crystal, symmetry, method, maximum long-time d-shell magnetic moment in the paramagnetic phase [Bohr magnetons], largest instantaneous d-shell moment m_inst [Bohr magnetons]
rhombohedral lanthanum manganese iron oxide La2MnFeO6, R-3, PBEsol+DMFT, 3.700, 3.742